Computed values

| formula | symmetry | system | theory | remark | result |
|---|---|---|---|---|---|
| interstitial O near the interface of amorphous Al2O3 on amorphous InGaZn4O7 | - | 5.1 Å into the amorphous Al2O3 from interface 1, bonded to 3 Al at charge 0, bonded to 3 Al at charge -2 | HSE06 | one site in one model; the defect moves or rebonds away from this site; not converged with the cell's size; this method missed its lab check; includes rebonding | energy of the vertical -2 → -1 charge transition level measured from the valence band edge of amorphous InGaZn4O7 0.54 eV; lattice relaxation energy following the vertical -2 → -1 transition 1.41 eV; mass-weighted structural difference between the equilibrium geometries in charge states -1 and -2 4.3 amu^½ Å |
| hydroxylated α-cristobalite SiO2(101) with 4.9 single silanols per nm² | - | reaction O-La(iPrCp)2* + O3 → O-La(iPrCp)(iPrCpO3)* (oxidant's insertion; following O-H* + La(iPrCp)3 → O-La(iPrCp)2* + iPrCpH; the grafted La is bonded to two O and two OH of the surface), 1.63 nm² cell | rev-vdW-DF2//r²SCAN+rVV10 | not checked against measurements; a barrierless path may exist; a higher saddle may lie on the way; one determinant describes ozone poorly; other bonds change too; the reference surface relaxed to a lower form | backward reaction barrier 2.36 eV |
| monoclinic ZrO2 | - | (C_O + Al_Zr) complex, charge 0, spin 1/2, on the O site with 3 Zr at a mean 2.09 Å, about C1 symmetry, nucleus: Zr with 7 O at 2.06 to 2.29 Å and 1 C at 2.78 Å, 2.78 Å from the atom with the most spin | r²SCAN on HSE06 geometries | this charge is never the stable one; the isotropic part lacks core polarization; in a test radical the isotropic part was over 25% off the all-electron value | ⁹¹Zr dipolar hyperfine term T (A∥ = a_iso + 2T) -2.50 MHz |
| HfC | Fm-3m | Ga migration by the interstitial mechanism | PBEsol on r²SCAN geometries | not checked against measurements | activation energy for migration in three dimensions 1.92 eV; solution energy at the highest saddle point, relative to bulk Ga 8.90 eV |
| NH/TiN(111) (1 ML, bulk-continuation N sites) | - | Hf atom (bonded to 4 I, and to 3 N of the surface) of intact adsorbed HfI4, coverage 1.08 per nm² | PBEsol ΔSCF on r²SCAN+rVV10 geometries | not checked against measurements; an idealized termination; less sure for a transition metal in a compound | Hf 4f7/2 BE shift from Hf with 4 bonded I neighbors in HfI4 vapor (WF of the adsorbate-free surface added) -4.21 eV |
| the aqueous conversion of [Hf(C2H5O2)(OH)(H2O)6]²⁺ (dodecahedral, singlet, ligand bound by 1 alcohol O, protonated at alcohol O) to [Hf(C2H5O2)(OH)(H2O)5]²⁺ (pentagonal bipyramidal, singlet, ligand bound by 1 alcohol O, protonated at alcohol O) | - | balanced by liquid water; ligand, in any protonation state: ethylene glycol | LC-ωPBE-D3(BJ)/SMD//B3LYP-D4 with no outer waters | not checked against measurements | ΔG⦵ at 25 °C -14.0 kJ/mol |
| decomposition of surface-bound SiH2 to surface-bound SiH and hydrogen adatom on Ir(100) | - | - | optB88-vdW//rev-vdW-DF2 | not checked against measurements | ΔE_r (each adsorbed species calculated separately) -1.57 eV |
| Si | Fd-3m | Sb_Si at the vacancy-type Frank partial, Burgers vector 1/3⟨111⟩, line along ⟨110⟩, fault plane (111), core structure: 5/7 ring, with every atom fourfold, one defect per 15.4 Å of line | r2SCAN | this method missed its lab check | binding energy to the dislocation in charge state +1 (positive = attractive) 0.49 eV |
| α-As2Se3 | - | point defect Ni_As, on the 4e site with 3 Se neighbours at a mean 2.42 Å | r²SCAN+rVV10 with HSE06 band edges | less sure for a partly filled d or f shell; this method missed its lab check | transition level ε(0/+) measured from the VBM 0.23 eV; transition level ε(0/+) measured down from the CBM 1.77 eV; transition level ε(-/0) measured from the VBM 0.73 eV; transition level ε(-/0) measured down from the CBM 1.27 eV |
| perovskite SrHfO3 supercell of 8 formula units with 1 Sr replaced by Bi and another 1 by Na | - | lowest arrangement found, stress-free, space group P1 | r²SCAN+rVV10 | not checked against measurements; functionals give different space groups | average Sr bond length 2.662 Å; d_min of Sr bonds 2.477 Å; CN_eff(Sr) 8.1; max. Sr displacement from ideal site 0.23 Å; average Bi bond length 2.418 Å; d_min of Bi bonds 2.283 Å |
| MgZn7Se8 | F-43m | Re on Mg's site, an ordered alloy | DD-RSH-CAM | - | PL FWHM (300 K, electron capture, initial charge +2) 0.28 eV |
| SiO2 on the polar faces of GaN | - | N vacancy with added O (charge 0; spin moment 1 μB; 1.4 Å into the GaN from the interface at the Ga face (0001) of GaN; nearest its centre are O at 0.0 Å, Ga at 2.0 Å and Ga at 2.0 Å) in a stack | PBEsol on HSE06 geometries | atoms' shifts narrowly missed their lab check; one small model of the interface | change in N 1s binding energy on introducing the defect (initial-state model, single-atom value, 3rd highest among 3 kinds of site 3.2 Å from the defect centre) 0.04 eV; defect-induced N 1s core-level binding energy shift (initial-state approximation, single atom at 3.2 Å from the defect centre, 2nd highest in value of 3 groups there) 0.11 eV; initial-state N 1s binding-energy shift caused by the defect (mean over 2 atoms 3.2 Å from the defect's centre, the highest in value of 3 sorts there) 0.21 eV; defect-induced initial-state O 1s core-level shift for one atom 3.2 Å from the defect center 0.18 eV; defect-induced ΔE_B(N 1s) (initial state, one atom 3.3 Å from the defect center, lower of 2 distinct values there) -0.26 eV; initial-state ΔBE(N 1s) due to the defect (single atom, higher ΔBE of 2 site types 3.3 Å from defect center) 0.20 eV |
| baddeleyite-type HfO2 | - | (V_O + S_O) complex, on the O site with 3 Hf neighbours at a mean 2.08 Å and the O site with 3 Hf neighbours at a mean 2.08 Å, net spin 1 μB at charge +3 and 0 μB at charge +2, in a metastable form at charge +2 | HSE06 | it has rearranged away from the named sites; one charge is never the lowest (negative U) | generalised configuration coordinate offset ΔQ between the +3 and +2 charge states 2.92 amu^½ Å; largest atomic displacement between the +3 and +2 charge states 0.25 Å |
| amorphous Ta2O5 network | - | reaction Ta-O + H2S → Ta-SH + H-O of one molecule with one Ta-O bond, at one 1.9 Å bond picked as typical, with the attacked Ta bonded to 6 O, and the leaving O to 2 Ta at an angle of 141° to the bond, in the product | r²SCAN+rVV10 | a learned potential made the glass; other bonds change too; the attacked bond doesn't fully break | attacked-Ta Bader charge 2.84 e; Bader charge of the leaving oxygen -1.30 e; Bader charge of the sulfur from the molecule -0.53 e; QTAIM charge of the transferred H atom 0.67 e |
| reaction Rh(CH2CHCHCH2)(Cp)* → Rh(CH2CHCCH2)(Cp)* + H* on Rh(211) precovered with 7.3 CO per nm² | - | 1.78 nm² cell | RPBE//rev-vdW-DF2 | it binds differently on the clean surface | transition-state energy relative to that on the clean surface, both referenced to the gas phase 0.86 eV |
| Ge dangling bond (backed by two Si and one Ge) with N in place of the Ge near the interface of SiO2 on relaxed Si0.5Ge0.5(001) | - | 1.4 Å into the Si0.5Ge0.5 from interface 1 | HISS | one site in one model; shallow levels aren't counted | defect charge q stable over the whole Si0.5Ge0.5 bandgap 0.00 e |